DFT results

We ran GGA-PBEsol on Zn$_{8}$Ni$_{8}$AuPd$_{15}$ (F$\bar{4}$3m, No. 216) and found that its unit-cell parameter a is 11.91 Å. When ordered Zr$_{0.75}$Ti$_{0.25}$N (C2/m, No. 12) is calculated with r²SCAN, the unit-cell parameter a is 10.57 Å, the b-axis lattice constant is 3.190 Å, the unit-cell edge length c is 5.526 Å and the ∠(a, c) of the conventional cell is 99.99 deg. We ran r²SCAN on a $\mathrm{Cu_{Zr}}$ center in AlB2-type ZrB$_{2}$ (P6/mmm, No. 191) (x_Cu = 12.5%) and found that its unit-cell parameter a is 3.146 Å, its unit-cell edge length c is 3.562 Å, its mean dopant–neighbour distance over the 12 closest atoms is 2.568 Å and its volume change per atom is -1.011 %. When Cu$_{2}$Co (I4/mmm, No. 139) is calculated with GGA-PBEsol, the unit-cell parameter a is 2.452 Å, the unit-cell edge length c is 11.02 Å, the calculated density is 9.329 g/cc, the ⟨d$_{NN}$⟩ is 2.452 Å and the minimum distance between any two atoms is 2.452 Å. When Cd$_{9}$Se$_{3}$Te$_{5}$S (P31m, No. 157) (intermediate pair) is calculated with HSE, the unit-cell parameter a is 7.773 Å, the unit-cell edge length c is 22.00 Å and the d$_{min}$(S–S) is 7.148 Å. When Ta substituting for V (site 2 of 3) in V5Al (C2/m) (1 in 20) is calculated with r²SCAN, the unit-cell parameter a is 4.329 Å, the b-axis lattice constant is 12.47 Å, the unit-cell edge length c is 3.068 Å, the mean dopant–neighbour distance over the 14 closest atoms is 2.818 Å and the volume change per atom is 1.635 %. When As substituting for Ge (site 1 of 4) in Ge2Si3C2 (R3m) (1 in 12) is calculated with r²SCAN, the unit-cell parameter a is 3.438 Å, the unit-cell edge length c is 61.30 Å, the mean dopant–neighbour distance over the 4 closest atoms is 2.315 Å and the volume change per atom is -0.349 %. We ran GGA-PBEsol on a $\mathrm{Co_{Pt}}$ center (4-fold site) in Pt$_{2}$Si (P31m, No. 157) (substituted fraction x = 1/18) and found that its unit-cell parameter a is 6.465 Å, its unit-cell edge length c is 3.573 Å, its mean dopant–neighbour distance over the 4 closest atoms is 2.312 Å and its volume change per atom is -1.268 %. We ran r²SCAN on monoclinic BaBiO3 (C2/m) and found that its unit-cell parameter a is 10.64 Å, its b-axis lattice constant is 6.150 Å and its unit-cell edge length c is 6.207 Å. Experiment gives BaBiO3 (C2/m) a = 4.354 Å (perovskite, pseudo-cubic cell parameter of monoclinic crystal, powder x-ray diffraction, on the paper's own axes). We ran r²SCAN on a $\mathrm{Pb_{Y}}$ center (site 2 of 3) in InSc$_{2}$Y$_{3}$N$_{6}$ (Cm, No. 8) (substituted fraction x = 1/6) and found that its unit-cell parameter a is 17.37 Å, its b-axis lattice constant is 3.353 Å, its unit-cell edge length c is 5.832 Å, its mean dopant–neighbour distance over the 6 closest atoms is 2.466 Å and its volume change per atom is 0.876 %. When Sc substituting for Ca in Ca2Pt3CuGa4 (P-4m2) (1 in 8) is calculated with r²SCAN, the unit-cell parameter a is 4.148 Å, the unit-cell edge length c is 10.62 Å, the mean dopant–neighbour distance over the 16 closest atoms is 3.246 Å and the volume change per atom is -1.510 %. When a $\mathrm{Ge_{Sb}}$ center (next to 2 Al and 2 In) in Al$_{3}$InAsSb$_{3}$ (Pm, No. 6) (substituted fraction x = 1/12) is calculated with r²SCAN, the unit-cell parameter a is 7.456 Å, the b-axis lattice constant is 4.304 Å, the unit-cell edge length c is 7.558 Å, the mean dopant–neighbour distance over the 4 closest atoms is 2.527 Å and the volume change per atom is -1.430 %.